DFT results

compound, symmetry, system, functional, remark, result
Nb2WVC4, P3m1, -, PET-OMat-S (machine-learned potential), -, lowest optical phonon at the zone centre (negative if imaginary) 84.77 cm⁻¹
Ba3In4O9, R-3, -, HSE, -, calculated smallest direct gap 3.082 eV
Sr2TeI2, P-3m1, -, DFT-LDA, -, formation energy -1.9 eV/atom
cubic InMn, Pm-3m, -, GGA-PBEsol, not the ground state, density 8.244 g/cm³; mean distance to the nearest neighbour 2.811 Å; lattice constant a 3.246 Å; mean distance from the In site to its 12 nearest neighbours 2.956 Å
tetragonal magnesium boron nitride, P4/mmm, +2% uniaxial strain along [001], PET-OMAD-S (machine-learned potential), without LO-TO splitting, highest zone-center phonon frequency 1721 cm-1
tetragonal Ga2AuV, P4/mmm, -, HSE, -, density of states within about 0.2 eV of the Fermi level 0.297 states/eV per atom; mean Fermi velocity 4.635 10⁵ m/s
monoclinic CuKH2, C2/m, +2% uniaxial strain along [001], r²SCAN, without LO-TO splitting, highest zone-center phonon frequency 1384 cm-1
orthorhombic AlTaZr4, Amm2, -, GGA-PBEsol, -, density of states within about 0.4 eV of the Fermi level 1.061 states/eV per atom; shear modulus (Hill average) 29.14 GPa; Young's modulus (Hill average) 80.65 GPa; highest zone-centre vibration of the computed cell 274.9 cm⁻¹; Poisson's ratio (Hill average) 0.384; longitudinal speed of sound in a polycrystal 4.435 km/s
triclinic Pb3ZrSr4O12, P-1, -0.8% biaxial strain in the (010) plane, GGA-PBEsol, without LO-TO splitting, highest zone-center phonon frequency 679 cm-1
monoclinic Pt5Rh, C2/m, "+3.6% uniaxial strain along [100], other dimensions held", HSEsol, -, calculated band gap 0.0 eV
tetragonal CdCaK2Sb2, P-4m2, "+2.4% uniaxial strain along [100], other dimensions held", r²SCAN, -, "energy relative to the unstrained cell 2.922 meV/atom; uniaxial stress, positive in tension 1.097 GPa"
trigonal Ge6SSeTe4, P3m1, -, rVV10, -, lowest optical phonon at the zone centre (negative if imaginary) 28.20 cm⁻¹